DFT results

Stillinger-Weber (force field) gives ordered Cd0.4Zn0.6S0.2Se0.8 [#5] (remark: without LO-TO splitting) a top optical phonon of 427 cm⁻¹.
PBEsol predicts that FrLiHgSe2 [#119] (remark: without LO-TO splitting) has a top optical phonon of 275 cm⁻¹.
r2SCAN gives NiCuSn6 [#148] (remark: without LO-TO splitting) a top optical phonon of 229 cm⁻¹.
PET-OMat-S (machine-learned potential) predicts that Co6Al5Ge [#65] (remark: without LO-TO splitting) has a top optical phonon of 375 cm⁻¹.